Computed values

r2SCAN meta-GGA predicts that the (001) facet of Cu2RhSe4 [P2/m, No. 10] (5.7 Å film) has a ⟨d_NN⟩ of 2.307 Å, a slab thickness between the outermost nuclei of 3.384 Å and a smallest interatomic separation of 2.281 Å.
r2SCAN meta-GGA gives the (001) facet of ZrWGe [Pnma, No. 62] (12.4 Å film) a ⟨d_NN⟩ of 2.652 Å, a slab thickness between the outermost nuclei of 10.86 Å and a smallest interatomic separation of 2.571 Å.
HSE06 hybrid DFT gives the (010) surface of LiO [Pnma] (9.8 Å film) a ⟨d_NN⟩ of 1.707 Å, a slab thickness between the outermost nuclei of 9.200 Å and a smallest interatomic separation of 1.477 Å.
r2SCAN meta-GGA gives the (100) facet of B5As3Sb2 [C2, No. 5] (11.7 Å film) a ⟨d_NN⟩ of 2.015 Å, a slab thickness between the outermost nuclei of 11.27 Å and a smallest interatomic separation of 1.595 Å.